DFT results

Compound  Space group  Theory  Remark  Average of the 4 shortest interatomic distances from the Co site [angstrom]
cobalt monosilicide  C2/m  r2SCAN  -  2.300
Ca-Co-Ni compound Ca₂CoNi₂  C2/m  PBEsol  not the ground state  2.354